Computed values

| Formula | Space group | Functional | Remark | Energy of mixing from MnAu2Zn and FeAu2Zn in the Fm-3m structure [meV/atom] |
|---|---|---|---|---|
| Zn$_{4}$Au$_{8}$FeMn$_{3}$ | Pm$\bar{3}$m, no. 221 | MS2 | doubtful: it includes the strain energy of another functional's geometry | -0.174 |